Computed values

formula	symmetry	case	method	remark	p-orbital spin population in the atom's PAW sphere [electrons]
h-BN	P63/mmc	Al on B's site next to Si on B's site, at the measured lattice, charge 0, spin 1/2, about C1 symmetry, nucleus: N with 2 B at 1.43 to 1.44 Å and 1 Si at 1.71 Å, 1.71 Å from the atom with the most spin	HSE06	-	0.032
monoclinic HfO2	P21/c	Lu on Hf's site next to Ta on Hf's site, charge -1, spin 1/2, about C1 symmetry, nucleus: O with 1 Ta at 2.03 Å and 2 Hf at 2.07 to 2.12 Å, 2.03 Å from the atom with the most spin	HSE06	-	0.002
monoclinic zirconium dioxide	-	germanium-for-zirconium substitution adjacent to a silicon-for-zirconium substitution (GeZr–SiZr), charge +1, spin 1/2, about C1 symmetry, nucleus: O with 1 Si at 1.67 Å and 2 Zr at 2.44 to 2.61 Å, 2.14 Å from the atom with the most spin	HSE06	-	0.334
wurtzite GaN	P63mc	Cd on Ga's site next to Cd on Ga's site, charge +1, spin 3/2, about C1 symmetry, nucleus: N with 3 Ga at 1.94 to 1.96 Å and 1 Cd at 2.23 Å, 3.6 Å from the atom with the most spin	HSE06	-	0.354
tetragonal HfSiO4 (hafnium silicate)	I41/amd	phosphorus-for-silicon substitution adjacent to a titanium-for-hafnium substitution (PSi–TiHf), charge 0, spin 1/2, about C2v symmetry, nucleus: O with 1 Si at 1.63 Å, 1 Ti at 2.10 Å and 1 Hf at 2.25 Å, 2.1 Å from the atom with the most spin, mean of 2 alike	HSE06	-	-0.005
α-aluminum oxide	R-3c	carbon-for-oxygen substitution adjacent to a gallium-for-aluminum substitution (CO–GaAl), charge +1, spin 1/2, about C1 symmetry, nucleus: O with 1 C at 1.52 Å and 3 Al at 1.86 to 2.08 Å, 1.52 Å from the atom with the most spin	HSE06	this charge is never the stable one	0.022
wurtzite aluminum nitride	P63mc	strontium-for-aluminum substitution (SrAl), charge 0, spin 1/2, about Cs symmetry, nucleus: N with 3 Al at 1.90 to 1.93 Å and 1 Sr at 2.28 Å, with the most spin	HSE06	-	0.499
A-type lanthana	-	copper-for-lanthanum substitution (CuLa), charge -1, spin 1/2, about Cs symmetry, nucleus: O with 1 Cu at 2.12 Å and 5 La at 2.63 to 2.94 Å, 2.12 Å from the atom with the most spin	HSE06	-	0.087
HfZrO4 (HZO)	Pc	lanthanum-for-hafnium substitution adjacent to a silicon-for-hafnium substitution (LaHf–SiHf), polar orthorhombic phase, Hf and Zr in alternate (001) planes, charge 0, spin 1/2, about C1 symmetry, nucleus: O with 2 Hf at 2.07 to 2.12 Å and 1 Zr at 2.14 Å, 2.55 Å from the atom with the most spin	HSE06	a lower, rearranged state exists	0.044
alpha-quartz silica	-	phosphorus-for-silicon substitution adjacent to a zirconium-for-silicon substitution (PSi–ZrSi), charge 0, spin 1/2, about C1 symmetry, nucleus: O with 1 P at 1.60 Å and 1 Si at 1.63 Å, 1.6 Å from the atom with the most spin	HSE06	this charge is never the stable one	0.022
monoclinic gallium(III) oxide	-	molybdenum-for-gallium substitution (MoGa), charge +1, spin 1, on the Ga site with 6 O at a mean 2.00 Å, about C1 symmetry, nucleus: O with 2 Ga at 1.84 to 1.96 Å and 1 Mo at 2.03 Å, 2.03 Å from the atom with the most spin	HSE06	-	0.041
rock salt magnesium oxide	-	nitrogen-for-oxygen substitution adjacent to the oxygen vacancy (NO–VO), charge 0, spin 1/2, about C2v symmetry, nucleus: O with 6 Mg at 2.08 to 2.14 Å, 2.08 Å from the atom with the most spin, mean of 2 alike	HSE06	-	0.013